Simulation summary

appearance of O⁺ from gaseous SiH₃O under electron impact (co-products: SiH₃ + 2 e⁻), parent molecule: siloxy radical / r2SCAN-D4//ωB97X-D3(BJ) (remark: not checked against measurements) / thermochemical onset at 0 K 18.30 eV
gas-phase dissociative ionization e⁻ + TeCl(OEt) → TeCl⁺ + OEt + 2 e⁻ / ωB97M-V//ωB97X-D3(BJ) (remark: not checked against measurements; a structure keeps a stray imaginary mode) / thermochemical onset at 0 K 11.03 eV
gas-phase ion-pair formation e⁻ + ZnH(OiPr) → ZnH⁻ + OiPr⁺ (rearranged) + e⁻ / r2SCAN-D4//ωB97X-D3(BJ) (remark: not checked against measurements) / thermochemical onset at 0 K 8.57 eV
the gas-phase dissociative ionization e⁻ + Sn(iPr)(NMe2) → Sn(NMe2) + iPr⁺ + 2 e⁻ / PBE0-D3(BJ)//ωB97X-D3(BJ) (remark: not checked against measurements) / thermochemical onset at 0 K 9.32 eV
the gas-phase dissociative ionization e⁻ + TeCl(SMe) → Te(SMe)⁺ + Cl + 2 e⁻ / CCSD(T)//ωB97X-D3(BJ) (remark: not checked against measurements; a ground state's spin is unsure) / thermochemical onset at 0 K 10.77 eV
gas-phase ion-pair formation e⁻ + SbH2(NEtMe) → SbH(NEtMe)⁺ + H⁻ + e⁻ / ωB97M-V//ωB97X-D3(BJ) (remark: not checked against measurements) / thermochemical onset at 0 K 8.55 eV
gas-phase dissociative electron attachment e⁻ + Si(O)MeF → SiMeF⁻ + O / ωB97M-V//ωB97X-D3(BJ) (remark: not checked against measurements) / thermochemical onset at 0 K 5.86 eV
ion-pair production in the gas phase (e + ZrH₂F₂ → ZrHF₂⁺ + H⁻ + e) / CCSD(T)//ωB97X-D3(BJ) (remark: not checked against measurements) / thermochemical onset at 0 K 10.15 eV